Calculated properties

Formula  Symmetry  Functional  net magnetic moment μ [Bohr magnetons per atom]
IrHgBr6  C2/m  r2SCAN+rVV10  0.0